DFT results

compound & symmetry & system & theory & remark & substitution energy [eV] \\
\hline
NaNbS2 & P63/mmc & Mg substituting for Na, 1 in 8 & PET-OMat-S (machine-learned potential) & - & 0.70 \\
Ni$_2$O$_4$Si & Fd$\bar{3}$m, #227 & Bi-for-Ni substitution (Bi$_{\mathrm{Ni}}$), 1/8 substitution & vdW-DF-C09 & doubtful: it includes the strain energy of another functional's geometry & 1.92 \\
AlGaSb$_2$ & R3m, #160 & Ge-for-Ga substitution (Ge$_{\mathrm{Ga}}$), 1/7 substitution & PET-MAD-S 1.6 (machine-learned potential) & - & 0.80 \\
CuO & P42/mmc & N substituting for O, 1 in 16 & PBEsol & - & 2.49 \\
InN$_3$Sc$_2$ & Immm, #71 & Al-for-Sc substitution (Al$_{\mathrm{Sc}}$), 1/10 substitution & PET-OMat-S+D3(BJ) (machine-learned potential) & - & 2.21 \\
kesterite Cu$_2$S$_4$SnZn & - & Ga-for-Sn substitution (Ga$_{\mathrm{Sn}}$), 1/4 substitution & r2SCAN & - & -0.78 \\
CdPbSTe & R3m, #160 & Al-for-Pb substitution (Al$_{\mathrm{Pb}}$), 1/7 substitution & r2SCAN & doubtful & 0.05 \\
B2 AlSc & Pm$\bar{3}$m, #221 & Pd-for-Al substitution (Pd$_{\mathrm{Al}}$), 1/16 substitution & PBE & - & -0.70 \\
CHfNZr & R3m, #160 & P-for-C substitution (P$_{\mathrm{C}}$), 1/7 substitution & PET-OMAD-S (machine-learned potential) & - & 1.07 \\
Si$_3$Sn & R3m, #160 & P-for-Si substitution (P$_{\mathrm{Si}}$) (next to 4 Si), 1/21 substitution & PBEsol & doubtful: it includes the strain energy of another functional's geometry & 0.48 \\
Cu$_2$Li$_2$SeTe & P4mm, #99 & Bi-for-Te substitution (Bi$_{\mathrm{Te}}$), 1/4 substitution & PET-OMAD-S (machine-learned potential) & - & 1.28 \\
lautite (AsCuS) & - & Si-for-As substitution (Si$_{\mathrm{As}}$), 1/8 substitution & rev-vdW-DF2 & doubtful: it includes the strain energy of another functional's geometry & -0.36 \\
3R-AgInO$_2$ & - & Pb-for-Ag substitution (Pb$_{\mathrm{Ag}}$), 1/7 substitution & PBEsol & - & -0.05 \\
HfTi2N3 & P-3m1 & C substituting for N (next to 6 Ti), 1 in 12 & PBEsol & - & 1.66 \\
In4GaAs5 & R3m & Se substituting for As (site 3 of 5), 1 in 20 & revTPSS & doubtful: it includes the strain energy of another functional's geometry & -0.06 \\
C$_3$HfTa$_2$ & C2/m, #12 & vanadium-for-Ta substitution, 1/10 substitution & r2SCAN & - & 0.81 \\